DFT results

According to BLYP, TiAgB (Cmcm) (-2.4% biaxial strain in the (100) plane) has a DOS within ~0.2 eV of E_F of 0.378 states/eV per atom. At the r2SCAN+rVV10 level, TiTaCr₄ (F4̄3m) shows a DOS within ~0.2 eV of E_F of 0.555 states/eV per atom. At the MS-B86bl level, PdAg₅ (Cmmm) ((100)-plane biaxial strain: +0.8%) shows a DOS within ~0.2 eV of E_F of 0.273 states/eV per atom. According to DFT (PBEsol), Hf3Ru2Pd (P4/mmm) has a DOS within ~0.2 eV of E_F of 0.583 states/eV per atom, a shear modulus (VRH average) of 68.39 GPa, a Hill-averaged Young's modulus of 183.3 GPa, an elastic modulus C11 of 316.1 GPa, an elastic modulus C12 of 118.7 GPa and an elastic modulus C13 of 157.4 GPa. According to AM05, Hf₃NbCN₃ (P3m1) has a DOS within ~0.2 eV of E_F of 0.222 states/eV per atom. According to r2SCAN+rVV10, V₂Mn₃Al (Cmmm) (ε_[100] = +1.6%, uniaxial) (remark: doubtful) has a DOS within ~0.2 eV of E_F of 0.339 states/eV per atom, a spin polarization P close to the Fermi level of 49.39 % and a largest local magnetic moment (spin contribution) of 3.180 μ_B. According to DFT-LDA, FeSi-type manganese monosilicide ((001)-plane biaxial strain: +1.5%) has a DOS within ~0.2 eV of E_F of 0.884 states/eV per atom, a spin polarization P close to the Fermi level of 5.52 % and a largest local magnetic moment (spin contribution) of 1.799 μ_B. Experimentally, unstrained MnSi (B20, P213) has an ordered moment of 0.4 μB (for Mn, approximate, low-temperature helical phase). At the r2SCAN meta-GGA level, RuNiZn2 (P4/mmm) (on the lattice of FeNiZn2) shows a DOS within ~0.2 eV of E_F of 0.817 states/eV per atom and an average electron speed at the Fermi level of 3.831 10⁵ m/s. According to WC, YbHgSn (P63mc) (remark: doubtful) has a DOS within ~0.2 eV of E_F of 0.820 states/eV per atom. At the DFT (PBEsol) level, W₃Rh (Pm3̄m) shows a DOS within ~0.2 eV of E_F of 0.976 states/eV per atom, an average electron speed at the Fermi level of 5.892 10⁵ m/s, a shear modulus (VRH average) of 94.16 GPa, a Hill-averaged Young's modulus of 256.6 GPa, an elastic modulus C11 of 374.5 GPa and an elastic modulus C12 of 279.3 GPa. According to HSE06 hybrid DFT, YNiRh (P6̄m2) has a DOS within ~0.2 eV of E_F of 0.222 states/eV per atom, an average electron speed at the Fermi level of 3.872 10⁵ m/s, a shear modulus (VRH average) of 41.28 GPa, a Hill-averaged Young's modulus of 111.2 GPa, an elastic modulus C11 of 216.5 GPa and an elastic modulus C12 of 142.3 GPa. At the DFT (PBEsol) level, MgNiGa (I4mm) shows a DOS within ~0.2 eV of E_F of 0.378 states/eV per atom, an average electron speed at the Fermi level of 5.926 10⁵ m/s, a shear modulus (VRH average) of 46.00 GPa, a Hill-averaged Young's modulus of 117.5 GPa, an elastic modulus C11 of 129.3 GPa and an elastic modulus C12 of 90.93 GPa. At the DFT (PBEsol) level, TaNiCu₂ (P4/mmm) shows a DOS within ~0.2 eV of E_F of 0.680 states/eV per atom, an average electron speed at the Fermi level of 3.227 10⁵ m/s, an intraband plasma frequency ω_p (isotropic average) of 4.880 eV, an unscreened plasma energy in the basal plane of 5.318 eV, a free-carrier plasma energy in the c direction of 3.857 eV and a bulk resistivity × MFP, directional mean of 9.412 10⁻¹⁶ Ω m². At the r2SCAN+SOC level, LaAu₄Ag₂ (I4/mmm) shows a DOS within ~0.2 eV of E_F of 0.497 states/eV per atom. At the SCAN level, CaPt₄Ag (F4̄3m) shows a DOS within ~0.2 eV of E_F of 0.558 states/eV per atom. According to DFT-LDA, CaNiGe (P4/nmm) has a DOS within ~0.2 eV of E_F of 0.701 states/eV per atom. At the DFT-LDA level, Cu3SnTe4 (I-42m) shows a DOS within ~0.2 eV of E_F of 0.407 states/eV per atom. According to DFT-LDA, Ni₂AuCu (P4/mmm) has a DOS within ~0.2 eV of E_F of 1.240 states/eV per atom, an average electron speed at the Fermi level of 2.608 10⁵ m/s, a spin polarization P close to the Fermi level of -47.84 % and a largest local magnetic moment (spin contribution) of 0.330 μ_B. At the BEEF-vdW level, Ti₃Pd₅ (P4/mmm) shows a DOS within ~0.2 eV of E_F of 0.803 states/eV per atom. At the HISS+SOC level, CaRuPdIn (F-43m) shows a DOS within ~0.2 eV of E_F of 0.411 states/eV per atom and an average electron speed at the Fermi level of 6.781 10⁵ m/s. According to DFT (PBEsol), Hf4W (I4/m) has a DOS within ~0.2 eV of E_F of 1.218 states/eV per atom, a shear modulus (VRH average) of 51.52 GPa, a Hill-averaged Young's modulus of 135.1 GPa, an elastic modulus C11 of 164.3 GPa, an elastic modulus C12 of 92.78 GPa and an elastic modulus C13 of 86.32 GPa. At the MS-PBEl level, Ta₂AlC MAX phase ((112̄0)-plane biaxial strain: -3%) shows a DOS within ~0.2 eV of E_F of 0.296 states/eV per atom, an energy difference ΔE with respect to the unstrained lattice of 31.66 meV atom⁻¹ and a ⟨σ_∥⟩ (tension positive) of -12.23 GPa. According to HSE06 hybrid DFT, BaIr (R3̄m) (under 4 GPa) has a DOS within ~0.2 eV of E_F of 0.462 states/eV per atom and a largest local magnetic moment (spin contribution) of 0.092 μ_B. According to DFT-LDA, LiZrCu₄ (F4̄3m) has a DOS within ~0.2 eV of E_F of 0.598 states/eV per atom. According to DFT (PBEsol), Al₃BP₃Sb (P3m1) (under 6 GPa) has a DOS within ~0.2 eV of E_F of 0.165 states/eV per atom. At the WC level, YAgAs (P6̄m2) (cell parameters taken from YPdAs) shows a DOS within ~0.2 eV of E_F of 0.532 states/eV per atom and an average electron speed at the Fermi level of 4.587 10⁵ m/s. At the N12 level, Rh₂PtSn (P4/mmm) shows a DOS within ~0.2 eV of E_F of 0.818 states/eV per atom and an average electron speed at the Fermi level of 3.658 10⁵ m/s. At the DFT (PBEsol) level, Y2SiSe (R-3m) shows a DOS within ~0.2 eV of E_F of 0.264 states/eV per atom, an average electron speed at the Fermi level of 4.623 10⁵ m/s, a shear modulus (VRH average) of 42.02 GPa, a Hill-averaged Young's modulus of 105.8 GPa, an elastic modulus C11 of 119.6 GPa and an elastic modulus C12 of 44.27 GPa. According to DFT-LDA, KNi₂Se₂ (I4/mmm) (under 4 GPa) has a DOS within ~0.2 eV of E_F of 0.973 states/eV per atom. According to r2SCAN meta-GGA, LaCu₃Ge (Cm) has a DOS within ~0.2 eV of E_F of 0.547 states/eV per atom. At the HSE06 hybrid DFT level, Sr₂CuZn (R3m) (cell parameters taken from Sr₂PtZn) shows a DOS within ~0.2 eV of E_F of 0.579 states/eV per atom and an average electron speed at the Fermi level of 6.003 10⁵ m/s. According to optB88-vdW, MgZr₂Rh (P4mm) (ε_[110] = +0.5%, uniaxial) has a DOS within ~0.2 eV of E_F of 0.515 states/eV per atom, an average electron speed at the Fermi level of 3.965 10⁵ m/s, an energy difference ΔE with respect to the unstrained lattice of 0.173 meV atom⁻¹ and a longitudinal stress in uniaxial tension (+) or compression (−) of 0.578 GPa.